r2SCAN predicts that AlB2-type HoB2(10-10) (a half-occupied layer of Ho termination above B) has a γ_surf of 2.5 J m-2.